Calculated properties

Within DFT (LDA), HfN3VZr (space group #164) (P-3m1 order with 0% unlike pairs) is found to have a volume of 10.4 Å³/atom.

Within DFT-PBE, ordered BaZr0.5Ti0.5O3 (space group #123) (started as P4/mmm) (remark: doubtful: it includes the strain energy of another functional's geometry) is found to have an energy of formation of -3.15 eV/atom.